r²SCAN+U gives MgMnTeO6 [P-31c] an average Mg Bader charge of 1.79 e, an average Mn Bader charge of 2.02 e, an average Te Bader charge of 3.44 e and an average O Bader charge of -1.21 e.
r²SCAN predicts that intermetallic Ni2Cu3Ga [Cmcm] has an average Ni Bader charge of -0.16 e, an average Cu Bader charge of 0.01 e and an average Ga Bader charge of 0.30 e.
r²SCAN gives Ce2Co4GeP3 [P-4m2] an average Ce Bader charge of 1.52 e, an average Co Bader charge of -0.13 e, an average Ge Bader charge of -0.04 e and an average P Bader charge of -0.83 e.
r²SCAN gives intermetallic Th2Cu [I4/mcm] an average Th Bader charge of 0.51 e and an average Cu Bader charge of -1.02 e.
r²SCAN predicts that intermetallic Gd2Ni2In [Cmmm] has an average Gd Bader charge of 1.39 e, an average Ni Bader charge of -0.97 e and an average In Bader charge of -0.83 e.
r²SCAN gives intermetallic CaY2Zn9 [R-3m] an average Ca Bader charge of 1.36 e, an average Y Bader charge of 1.51 e and an average Zn Bader charge of -0.49 e.
r²SCAN gives the sodium scandium neptunium sulfide Na3ScNp2S6 [C2/m] an average Na Bader charge of 0.87 e, an average Sc Bader charge of 1.88 e, an average Np Bader charge of 1.88 e and an average S Bader charge of -1.37 e.
r²SCAN gives intermetallic La2MnPd3Sn4 [P-4m2] an average La Bader charge of 1.58 e, an average Mn Bader charge of 0.43 e, an average Pd Bader charge of -0.99 e and an average Sn Bader charge of -0.15 e.
r²SCAN gives HfOs2 Laves phase an average Hf Bader charge of 1.73 e and an average Os Bader charge of -0.86 e.
r²SCAN predicts that intermetallic Rh2IrZn5 [I4/mmm] has an average Rh Bader charge of -0.55 e, an average Ir Bader charge of -0.89 e and an average Zn Bader charge of 0.40 e.
r²SCAN predicts that the magnesium chromium hydride Mg3CrH8 [P212121] has an average Mg Bader charge of 1.67 e, an average Cr Bader charge of 0.59 e and an average H Bader charge of -0.70 e.
r²SCAN gives intermetallic Ca2CuGa7 [P4mm] an average Ca Bader charge of 1.39 e, an average Cu Bader charge of -0.57 e and an average Ga Bader charge of -0.32 e.
r²SCAN gives the barium copper silicide BaCu3Si [P4/nmm] an average Ba Bader charge of 1.21 e, an average Cu Bader charge of -0.27 e and an average Si Bader charge of -0.41 e.
r²SCAN predicts that the calcium titanium oxide CaTi2O5 [Cmcm] has an average Ca Bader charge of 1.62 e, an average Ti Bader charge of 2.24 e and an average O Bader charge of -1.22 e.
r²SCAN+rVV10 gives Nb2NiSeS4 [Cmcm] an average Ni Bader charge of 0.20 e, an average Nb Bader charge of 1.87 e, an average Se Bader charge of -0.58 e and an average S Bader charge of -0.84 e.
r²SCAN gives intermetallic Ca4Zn2Ga [R-3m] an average Ca Bader charge of 1.24 e, an average Zn Bader charge of -1.69 e and an average Ga Bader charge of -1.58 e.